Calculated properties

Within r²SCAN, a (1 0 0)-oriented surface of InKTe2 (I4/mcm) (17.1-Å-thick slab) is found to have a specific surface energy of 0.20 J/m².

Within GGA-PBEsol, NbO2 (P21/c) is found to have a formation enthalpy of -2.65 eV per atom. Experiment gives NbO2 (I41/a) a formation enthalpy of -812 kJ/mol (298 K).

Hf8MoW3Pb4 (I4/mmm) was studied in r²SCAN, where its average DOS within approximately ±0.4 eV of the Fermi level equals 0.460 states/eV per atom and its ΔE_mix vs. P4/mmm Hf2MoPb and P4/mmm Hf2WPb equals -0.166 meV/atom.

A (10-10) film of NiTi6As2 (around 12 Å in thickness, indices relative to the ordered structure's axes, outermost Ti exchanged for Zr) was studied in GGA-PBEsol, where its total magnetic moment per atom equals 0.13 μ_B/atom.

Within r²SCAN, InZnZr2 (Pmmm) is found to have a cell volume per atom of 20.2 Å³ per atom.

A (11-20)-oriented surface of ordered Sr0.5Ca0.5AuGa (P-3m1) (4.6-Å-thick slab) was studied in HISS, where its computed band gap E_g equals 0.00 eV.

Substitutional Hf on the Ga site (site 1 of 2) in epsilon-GaSe (1-in-16 replacement) was studied in r2SCAN+D3(BJ), where its lattice parameter along the a axis equals 3.781 Å, its c lattice constant equals 16.07 Å, its doped-site bond distance d_avg, averaged over the 4 nearest neighbours equals 2.556 Å and its lattice volume change on a per-atom basis equals 1.333 %.

Substitutional Pb on the Y site in ScYCS (R3m) (1-in-13 replacement) was studied in r²SCAN, where its lattice parameter along the a axis equals 3.587 Å, its c lattice constant equals 18.50 Å, its doped-site bond distance d_avg, averaged over the 6 nearest neighbours equals 2.761 Å and its lattice volume change on a per-atom basis equals 0.262 %.

A neutral Pt vacancy defect (site 1 of 4) in ZnPt7Ca2P3 (I-4m2) (26-atom cell, μ_i = μ_i(pure element)) was studied in MS0 (remark: doubtful: it includes the strain energy of another functional's geometry), where its E_form equals 1.57 eV.

ordered Cd0.5Hg0.5S0.25Se0.75 (P3m1) was studied in HSE, where its computed minimum direct energy gap equals 0.602 eV.

Within GGA-PBEsol, Si substituting for O (3-fold site) in orthorhombic CaZrO3 (Pnma) (1 in 24) (remark: doubtful: two programs disagree under PBEsol) is found to have a largest atomic spin magnetic moment of 0.721 μB.

Within GGA-PBEsol, SrCaTi2O6 (I-42m) is found to have a cell volume per atom of 11.4 Å³ per atom.

Within r²SCAN, RbCrSe2 (R-3m) is found to have an effective mass of electrons of 0.42 m₀.

Within r²SCAN, a neutral Ag vacancy defect in Ag2Pd6B (Fm-3m) (36-atom cell, μ_i = μ_i(pure element)) (remark: doubtful) is found to have an E_form of 1.61 eV.

Substitutional Se on the P site in ZnRbP (P-6m2) (1-in-12 replacement) was studied in HSE (remark: doubtful: it includes the strain energy of another functional's geometry), where its ΔE_sub equals -0.06 eV.

Within r2SCAN+rVV10, CuCsF3 (P4/mbm) is found to have a cell volume per atom of 15.7 Å³ per atom.

A neutral Cs vacancy defect in Na2CsH3 (Immm) (30-atom cell, μ_i = μ_i(pure element)) was studied in r2SCAN+D4, where its E_form equals 3.35 eV.

Within HSE, a (1 1 0)-oriented surface of SnCr2Ag2S6 (C2/m) (10.3-Å-thick slab) is found to have an ionization energy of 6.30 eV.

Within LDA (VWN), a (1 1 0)-oriented surface of IrMo (P4/mmm) (5.8-Å-thick slab) (remark: doubtful: it includes the strain energy of another functional's geometry) is found to have a specific surface energy of 3.75 J/m².

A (1 1 0)-oriented surface of Ca3Sr2Ba (P4/mmm) (13.0-Å-thick slab) was studied in r²SCAN, where its computed band gap E_g equals 0.00 eV.

ordered ScSi0.25Ge0.75 (Cm) was studied in MACE-MPA-0 (machine-learned potential), where its bulk modulus B_0 equals 89 GPa.

A (0 0 1)-oriented surface of ZrY2Sb3 (I4/mmm) (9.0-Å-thick slab) was studied in r²SCAN, where its average DOS within approximately ±0.2 eV of the Fermi level equals 0.347 states/eV per atom.

Within HSE, a (1 0 0)-oriented surface of ZnAcAsO (P4/nmm) (4.1-Å-thick slab) is found to have an average nearest-neighbor distance of 2.396 Å, a slab thickness between the outermost nuclei of 2.721 Å and a closest atom–atom distance of 2.333 Å.

Within GGA-PBEsol, a (11-20)-oriented surface of BiInTe2 (R3m) (13.1-Å-thick slab) is found to have an electron affinity of 3.98 eV.